Simulation summary

Calculations on a Si atom (bonded to 4 O at 1.58 to 1.74 Å; 2.3 Å from the defect's centre; 2.4 Å into the amorphous SiO2 from the interface) at interstitial H (charge +1; 1.3 Å into the amorphous SiO2 from the interface) in a stack of SiO2 on Si(110) with HSE (remark: one small model of the interface) yield an intrinsic-atomic-orbital (IAO) charge of Si (ground state) of 1.84 e.